First-principles data

formula, symmetry, functional, lattice constant a [angstrom], lattice constant c [angstrom], ρ_calc [g/cm^3], average nearest-neighbor distance ⟨dNN⟩ [angstrom], distance from vanadium to the closest atom in its first coordination shell [angstrom], distance from V to its farthest first-shell neighbor [angstrom]
VAlO₃, R32, PBEsol, 4.918, 13.19, 4.542, 1.915, 1.957, 2.059